{"compound": "tetragonal TmNi₂P₂", "space_group": "I4/mmm, tetragonal", "method": "hybrid DFT (HSE06)", "theoretical bandgap energy [eV]": 0.0}
{"compound": "orthorhombic ScInMnSe₃", "space_group": "Cmcm, orthorhombic", "system": "point defect Tl_In, 1 out of 6", "method": "PBEsol+DMFT", "remark": "not the ground state", "maximum long-time d-shell magnetic moment in the paramagnetic phase [μB]": 4.145, "largest instantaneous d-electron local moment [μB]": 4.222}
{"compound": "IrPt3Sb8", "space_group": "R-3", "system": "(0001) surface, 11.2 Å film", "method": "MACE-MPA-0 (machine-learned potential)", "surface energy γ [J/m2]": 0.9}
{"compound": "trigonal Sn₂Ge₉Si", "space_group": "P3m1, trigonal", "method": "r²SCAN+rVV10", "theoretical HOMO-LUMO gap [eV]": 0.000}
{"compound": "monoclinic La₃Fe₂Sn₇", "space_group": "P2/m, monoclinic", "system": "point defect Y_La (next to 4 Fe and 10 Sn), 1 out of 6", "method": "DFT-PBEsol", "substitution energy [eV]": 0.4}
{"compound": "Mn2Rh3Ge", "system": "(010) film, about 13 Å thick (on the ordered crystal's own axes), with Re for the outermost Mn", "method": "DFT-PBEsol", "remark": "doubtful", "net spin moment [μB per atom]": 1.1}
{"compound": "trigonal Ga₂AsSb", "space_group": "P3m1, trigonal", "system": "point defect Al_Ga (next to 4 Sb), 1 out of 16", "method": "SG4", "substitution energy [eV]": 0.1}
{"compound": "BeV2O6", "space_group": "C2", "method": "BEEF-vdW", "remark": "doubtful: it includes the strain energy of another functional's geometry", "formation energy per atom [eV atom⁻¹]": -2.4}